Computed values

DFT-r2SCAN gives a neutral C vacancy in Hf4ZrCN4 (I4mm) (50-atom cell) a density of states within about 0.4 eV of the Fermi level of 0.276 states/eV per atom.

DFT-r2SCAN predicts that Cu-site Ni in L12 Cu$_3$Zn (1 in 24) has a density of states within about 0.4 eV of the Fermi level of 0.286 states/eV per atom.

BLYP gives a neutral Rh-on-Pt antisite in Rh2Pt (Pnma) (24-atom cell) a density of states within about 0.4 eV of the Fermi level of 1.576 states/eV per atom.

DFT-HSE06 gives Mg2HgHf3Ti3Ag3 (Cmm2) a density of states within about 0.4 eV of the Fermi level of 0.372 states/eV per atom and an energy of mixing from MgHfTiAg and HgHfTiAg in the P4mm structure of -22.03 meV/atom.

r2SCAN+SOC gives C$_5$Mo$_2$Si$_2$Ti (R3m) a density of states within about 0.4 eV of the Fermi level of 0.366 states/eV per atom.

DFT-r2SCAN predicts that a neutral Mo monovacancy (site 3 of 4) in titanium molybdenum ruthenium nitride Ti$_3$Mo$_4$RuN$_8$ (Cm) (32-atom cell) has a density of states within about 0.4 eV of the Fermi level of 0.338 states/eV per atom.

DFT-PBEsol predicts that a neutral Co-on-W antisite in intermetallic WCo$_2$Ni (P4/mmm) (32-atom cell) has a density of states within about 0.4 eV of the Fermi level of 0.891 states/eV per atom, a spin polarisation near the Fermi level of -24.65 %, a net spin moment of the cell of 6.166 μB and a largest spin moment on one atom of 2.011 μB.

HISS predicts that intermetallic RuCo$_2$Ni$_3$Al$_6$ (I4mm) has a density of states within about 0.4 eV of the Fermi level of 0.166 states/eV per atom, a spin polarisation near the Fermi level of 5.60 % and a largest spin moment on one atom of 1.522 μB.

DFT-PBEsol gives a neutral N monovacancy (site 1 of 3) in C$_3$HfN$_3$Nb$_5$ (P3m1) (48-atom cell) a density of states within about 0.4 eV of the Fermi level of 0.391 states/eV per atom.

r2SCAN+rVV10 predicts that intermetallic Ti$_2$Ni$_2$Zn$_3$ (R$\bar{3}$m) has a density of states within about 0.4 eV of the Fermi level of 0.455 states/eV per atom.

DFT-r2SCAN predicts that IrPtSi (F-43m) has a density of states within about 0.4 eV of the Fermi level of 0.304 states/eV per atom.

DFT-r2SCAN predicts that intermetallic Fe$_2$Ga$_8$AlIn (I4/m) has a density of states within about 0.4 eV of the Fermi level of 0.384 states/eV per atom, a spin polarisation near the Fermi level of -31.13 % and a largest spin moment on one atom of 1.943 μB.